1. vacant O site with NH introduced, near the interface of amorphous Al2O3 on amorphous InGaZnO4, depth in a-InGaZnO4 = 0.7 Å, relative to interface 2: r²SCAN (remark: one site in one model; a lower structure may be missing; not checked against measurements) binding energy (positive if bound) relative to a free NH radical (Fermi level at mid-gap of amorphous InGaZnO4) 3.22 eV, binding energy (positive if bound) relative to a free NH radical (Fermi level at the CBM of amorphous InGaZnO4) 4.73 eV
2. O vacancy with an extra NH near the interface between amorphous InGaZnO4 and its amorphous SiO2 overlayer (structural model 2), depth in a-InGaZnO4 = 6.6 Å, relative to interface 1: HSE (remark: one site in one model; a nearby site is lower; a lower state of another sort isn't counted; a lower structure may be missing; the passivant doesn't stay bonded at the defect; not checked against measurements) binding energy (positive if bound) relative to a free NH radical (charge +2 before and after) 2.65 eV, binding energy (positive if bound) relative to a free NH radical (Fermi level at the VBM of amorphous InGaZnO4) 2.65 eV, binding energy (positive if bound) relative to a free NH radical (Fermi level at mid-gap of amorphous InGaZnO4) 3.80 eV